Calculated properties

formula & space group & system & method & remark & result & experimental value \\
\hline
LiCuIn2Se4 & I-4 & neutral Cu-on-In antisite (site 2 of 2), 32-atom cell & GGA-PBE & doubtful: the moment doesn't fit the electron count, so bands are partly filled on this k-mesh & net spin magnetic moment per cell 0.507 μB; maximum atom-resolved spin moment 0.074 μB & - \\
TiTaN & Cmmm & (100) surface, 14.0 Å film & GGA-PBE & - & density of states N(E) averaged over approximately E$_{F}$ ± 0.2 eV 0.710 states/eV per atom & - \\
zirconium(IV) molybdate & - & sheet & HSE06@PBE & - & theoretical widest DOS gap near the Fermi level E$_{F}$ 5.020 eV; theoretical energy gap between occupied and unoccupied states 5.020 eV & - \\
InSc$_{2}$AlO$_{6}$ & R3 & - & PBE0 & - & theoretical band-gap energy 6.23 eV & - \\
ZrSiC2 & P63mc & - & GGA-PBE & without LO-TO splitting & ω$_{max}$(Γ) 782 cm^-1 & - \\
ilmenite-type lithium metaniobate & R$\bar{3}$ & (0001) slab, 14.2 Å film & HSE06@PBE & - & theoretical band-gap energy 5.94 eV & bulk LiNbO3 (R3c): band gap 4.0 eV (approximate) \\
iron arsenide sulfide & P2$_{1}$/c & (001) slab, 5.3 Å film & GGA-PBE & doubtful: it includes the strain energy of another functional's geometry & surface energy per unit area 1.22 J/m² & - \\
face-centered cubic elemental magnesium & - & (001) slab, 11.3 Å film & MEAM (force field) & - & surface energy per unit area 0.80 J/m² & Mg (P63/mmc): mean surface energy 0.79 J/m² \\